First-principles data

compound & space group & functional & remark & formation energy [eV per atom] & measured \\
\hline
W$_2$MoN$_3$ & P$\bar{6}$m2, hexagonal & SevenNet-0 (machine-learned potential) & - & -0.3 & - \\
InPS$_2$Te$_2$ & C2, monoclinic & PBE+D3(BJ) & - & -0.1 & - \\
Y$_2$Pd$_2$SiTe & R3m, rhombohedral & LDA & doubtful: it includes the strain energy of another functional's geometry & -1.0 & - \\
AlCu & R$\bar{3}$m, rhombohedral & PBE & - & -0.1 & AlCu (η2, C2/m): formation enthalpy -39.9 kJ/mol \\
cubic lead titanate & Pm$\bar{3}$m, cubic & SCAN & - & -2.6 & PbTiO3 (macedonite, P4mm): formation enthalpy -1198.7 kJ/mol, or -2.4847 eV/atom (298.15 K) \\
Al$_3$Ga$_5$O$_{12}$ & P1, triclinic & MACE-MPA-0 (machine-learned potential) & - & -2.4 & - \\
SnSb$_2$O$_6$ & R3, rhombohedral & PBEsol & - & -1.3 & - \\
Mg$_4$ZnO$_5$ & Immm, orthorhombic & PBE+D3 & - & -2.5 & - \\
Ca$_4$ZnO$_5$ & R$\bar{3}$m, rhombohedral & SevenNet-l3i5 (machine-learned potential) & - & -2.6 & - \\
ScCuMn3O8 & P63mc & PBE+U & - & -2.1 & - \\
In$_4$SnSiO$_{10}$ & Amm2, orthorhombic & r2SCAN & - & -1.9 & - \\
Ti$_3$Ta$_3$Al$_2$C$_4$ & P3m1, trigonal & PBE & doubtful: it includes the strain energy of another functional's geometry & -0.7 & - \\
ScIn$_2$GaO$_6$ & R3, rhombohedral & MACE-MPA-0+D3(BJ) (machine-learned potential) & - & -2.3 & - \\
CaZn$_5$O$_6$ & Cm, monoclinic & PBE & - & -1.6 & - \\
Ag$_4$ClI$_3$ & P3m1, trigonal & LDA & - & -0.5 & - \\
Ta$_3$Ru$_8$Al & R3m, rhombohedral & revPBE & doubtful: it includes the strain energy of another functional's geometry & 0.0 & - \\